Calculated properties

vdW-DF2 gives Sn4Ge5Si5 in R3m (+1% (0001) biaxial strain) an E_strained − E_unstrained of 1.715 meV per atom and a ⟨σ∥⟩ (tension positive) of 1.036 GPa.